Simulation summary

crystal  case  theory  shortest Zr_ads–Ir_surf bond distance [angstrom]  shortest Cl_ads–Ir_surf bond distance [angstrom]  largest Zr-Cl bond length change upon adsorption [angstrom]
adsorbed ZrCl4 on bare Ir(111)  coverage 0.98 per nm², intact  r2SCAN+rVV10  2.52  2.45  0.220